First-principles data

[r²SCAN+SOC] Nb₄B₂SnGe (112̄0) surface (space group No. 187), thickness t = 8.2 Å: DOS within ~0.2 eV of EF = 0.436 states/eV per atom
[r²SCAN] Pt₄CaGe₂ (001) surface (space group No. 136), thickness t = 9.8 Å (remark: doubtful): DOS within ~0.2 eV of EF = 0.398 states/eV per atom